DFT results

[HSE06 hybrid DFT] tetragonal CaYPt2(110) surface [#123], slab thickness = 7.3 Å: vacuum work function = 3.31 eV
[SG4] tetragonal TiPt5P [#123], chlorine-on-phosphorus substitution, site fraction 1/4: DOS within ~0.4 eV of EF = 0.527 states/eV per atom
[DFT (PBEsol)] tetragonal Co4AgAl5(110) surface [#123], slab thickness = 8.0 Å: vacuum work function = 4.85 eV
[DFT (PBEsol)] monoclinic CuInW2O8 [#3], neutral tungsten vacancy (site 2 of 2), 24-atom host supercell, chemical potentials taken from the elemental phases: ΔEf = 12.42 eV
[PBEsol+DMFT] orthorhombic TiCoGeSi(100) surface [#31], slab thickness = 7.6 Å: theoretical E_gap = 0.00 eV
[r2SCAN meta-GGA] HgZn3SeTe3 [P3m1]: a-axis lattice constant = 4.313 Å, c = 14.26 Å
[SOGGA] tetragonal ordered HgS0.25Te0.75 [#115]: bulk modulus = 47 GPa
[r2SCAN meta-GGA] IrCo5Al2 [Amm2], Pd substituting for Ir, 1 in 4 (remark: doubtful: the cells may differ in a second way, such as a distortion that only some of them made, so their differences needn't come from the stated change): DOS within ~0.4 eV of EF = 0.852 states/eV per atom, spin polarization near the Fermi level = -67.29 %, total spin moment per cell = 32.91 μB, max. atomic spin moment ms = 1.837 μB
[r2SCAN meta-GGA] triclinic Ga6AlP5As2 [#1]: a-axis lattice constant = 3.903 Å, unit cell dimension b = 6.755 Å, c = 11.69 Å
[DFT-LDA] hP12-WB2 [#194]: DOS within ~0.4 eV of EF = 0.275 states/eV per atom
[MACE-MPA-0 (machine-learned potential)] tetragonal MnPd6Al [#123], neutral manganese-on-palladium antisite (next to 4 Mn and 8 Pd), 32-atom host supercell, chemical potentials taken from the elemental phases: ΔEf = -0.06 eV
[N12] tetragonal LaRh2Si2N [#139]: DOS within ~0.4 eV of EF = 0.447 states/eV per atom
[r2SCAN meta-GGA] rhombohedral In4Al2N3AsP2 [#146]: D_calc = 5.159 g/cm3, average nearest-neighbor distance ⟨dNN⟩ = 2.209 Å, a-axis lattice constant = 6.366 Å, c = 19.04 Å, avg. NN distance (In) = 2.264 Å
[DFT-LDA] orthorhombic Ba2Pd4SbBi3 [#21]: DOS within ~0.4 eV of EF = 0.521 states/eV per atom
[r2SCAN meta-GGA] tetragonal Mg2Pd(100) surface [#140], slab thickness = 12.6 Å (remark: doubtful): DOS within ~0.2 eV of EF = 0.444 states/eV per atom
[r2SCAN meta-GGA] tetragonal Ta4NbGe3(010) surface [#140], slab thickness = 10.1 Å: DOS within ~0.2 eV of EF = 0.719 states/eV per atom
[r2SCAN meta-GGA] rhombohedral CaSn2 [#166], indium-on-tin substitution (6-fold site), site fraction 1/16: a-axis lattice constant = 4.500 Å, c = 31.56 Å, ⟨d⟩ from the doped site to its 6 NNs = 3.020 Å, ΔV_atom/V_atom = -0.274 %
[HSE06+D3(BJ)] TaWMo3S10 [Cm], sheet, 1 layer: DOS within ~0.2 eV of EF = 0.146 states/eV per atom
[r2SCAN meta-GGA] trigonal Pb3Se2Te(11-20) surface [#164], slab thickness = 8.8 Å: ionization energy = 4.88 eV
[DFT-LDA] monoclinic Sr3Zn2Sn4 [#12]: DOS within ~0.2 eV of EF = 0.252 states/eV per atom
[AM05] tetragonal SrRh2B2N [#139], calcium-on-strontium substitution, site fraction 1/5: DOS within ~0.4 eV of EF = 0.306 states/eV per atom
[r2SCAN meta-GGA] orthorhombic Cs2PdTeSe [#26]: hole conductivity effective mass (directional harmonic mean) = 1.997 m_e, Hill shear modulus = 7.16 GPa, modulus of elasticity (Hill average) = 19.58 GPa, ν_VRH = 0.368, speed of sound (longitudinal, polycrystalline) = 2.519 km/s, polycrystalline transverse sound velocity = 1.151 km/s
[MS0] Sr2CuF6 [Cmce], neutral Sr vacancy, 36-atom cell: max. atomic spin moment ms = 0.482 μB
[r2SCAN meta-GGA] monoclinic In2Te(100) surface [#12], slab thickness = 12.9 Å (remark: doubtful: it includes the strain energy of another functional's geometry): surface energy σ = 0.31 J/m^2
[N12-SX] CaPS3, freestanding sheet: theoretical max. energy gap near EF = 3.915 eV, theoretical HOMO-LUMO gap = 3.915 eV
[r2SCAN meta-GGA] Y2Au2In [P4/mbm], neutral Au vacancy, 30-atom cell: DOS within ~0.4 eV of EF = 0.589 states/eV per atom
[HISS] orthorhombic ordered Mg0.5Cd0.5O [#59]: theoretical E_gap = 3.50 eV
[TASK] tetragonal Rb2CdF4(001) surface [#139], slab thickness = 20.7 Å: ionization energy = 5.79 eV
[MACE-MPA-0 (machine-learned potential)] monoclinic Sr6SeTe5 [#12]: atomic volume = 36.8 Å³ per atom
[r2SCAN+D3(BJ)-ATM] rhombohedral V4C3(10-11) surface [#166], slab thickness = 5.0 Å: DOS within ~0.2 eV of EF = 0.556 states/eV per atom
[DFT (PBEsol)] tetragonal Mo3B2 [#127], gadolinium-on-molybdenum substitution (12-fold site), site fraction 1/18: DOS within ~0.4 eV of EF = 0.548 states/eV per atom, spin polarization near the Fermi level = -1.65 %, total spin moment per cell = 6.959 μB, max. atomic spin moment ms = 6.867 μB
[r2SCAN+SOC] SrLaIn, (10-10)-cut slab, with a thickness of about 10 Å: vacuum work function = 3.21 eV